Simulation summary

When MoOCl4* → MoOCl3* + Cl* on Mo-precovered, Si-terminated tetragonal MoSi2(112) (19.4 Mo/nm²) (1.24 nm² cell) is calculated with RPBE//rev-vdW-DF2 (remark: the surface itself rearranges; the layer rearranges into a lower form than its reference; an adsorbed state may be short-lived; it may split as it lands; the saddle has no imaginary mode on a rigid slab; an earlier saddle may be higher; the top lies below the separated reactants or products), the reaction barrier measured from the adsorbed reactant is -0.09 eV. When the decomposition of surface-bound NCCN to 2 surface-bound CN fragments on the Ir(111) facet is calculated with r2SCAN+rVV10//rev-vdW-DF2 (remark: the same calculation in rev-vdW-DF2 missed its lab check), the reaction barrier measured from the adsorbed reactant is 0.72 eV. When the reaction RuCp(CO)* → Ru(CO)* + (Cp)* on Ru(10-11) is calculated with rev-vdW-DF2 (remark: this method missed its lab check; DFT didn't follow the whole path), the reaction barrier measured from the adsorbed reactant is 1.09 eV. We ran rev-vdW-DF2 on the reaction SiH2F2* → SiH2F* + F* on Si/Ti-terminated C54-TiSi2(131) (axes a < b < c) (remark: this method missed its lab check) and found that its reaction barrier measured from the adsorbed reactant is 0.12 eV and its transition-state energy relative to the gas-phase reactant is -1.14 eV.